* amorphous SiO<sub>2</sub> surface bearing 4.1 OH groups per nm², H2 adsorbed on a full inhibitor layer of acetic acid (bound by AcOH + OH* → C2H3O2* + H2O; 3.4 per nm²), simulation cell cross-section 1.45 nm²: transition-state theory on HSE06-D3(BJ)//r2SCAN+rVV10 (remark: r2SCAN+rVV10 missed its lab check on layers' densities and losses; one patch of a glass that a learned potential made; the slab has a lower form) Arrhenius E<sub>des</sub> for intact molecular desorption at 250 °C 0.03 eV, log10(k<sub>des</sub>/s⁻¹) for molecular desorption at 150 °C 12.5, log10(k<sub>des</sub>/s⁻¹) for molecular desorption at 250 °C 12.6, log10(k<sub>des</sub>/s⁻¹) for molecular desorption at 350 °C 12.6, log10(k<sub>des</sub>/s⁻¹) for molecular desorption at 450 °C 12.6